CuPb₄Se₄S₄ (space group R3m) by PET-OMAD-S (machine-learned potential) -> formation energy -0.10 eV/atom
Lu₃In₂N₅ (space group C2/m) by SevenNet-l3i5 (machine-learned potential) -> shear modulus (Hill average) 92.87 GPa, Young's modulus (Hill average) 236.6 GPa, Poisson's ratio (Hill average) 0.274, longitudinal speed of sound in a polycrystal 5.370 km/s, transverse speed of sound in a polycrystal 2.997 km/s, elastic Debye temperature 419.9 K
Fe₂CoNi₅ (space group Pmmm), biaxially strained by -0.8% in the (100) plane by PBEsol -> density of states within about 0.2 eV of the Fermi level 0.651 states/eV per atom, spin polarisation near the Fermi level -54.31 %, largest spin moment on one atom 2.753 μB, energy relative to the unstrained cell 1.276 meV/atom, mean in-plane stress, positive in tension -2.488 GPa
Fe8Co5Pd3 (space group Cmm2), -1.5% biaxial strain in the (001) plane by PBE -> volume 12.3 Å³/atom